Computed values

Task: estimate the PET-OMAD-S (machine-learned potential) result for SrHfSb$_2$Te$_2$ in P4mm.
Answer: G$_{VRH}$ 24.66 GPa, polycrystalline Young's modulus (Hill) 63.44 GPa, C$_{11}$ 90.03 GPa, C$_{12}$ 67.86 GPa, C$_{13}$ 26.87 GPa and C$_{33}$ 56.29 GPa

Q: What does PBE+D3(BJ) give for ordered AuCl$_{0.5}$I$_{0.5}$ in P4mm?
A: The calculated density is 9.188 g/cc, the average nearest-neighbor distance is 2.823 Å, the length of lattice vector a is 4.069 Å, the lattice parameter c is 6.073 Å and the average nearest-neighbor distance at the 8-coordinate Au site is 2.857 Å.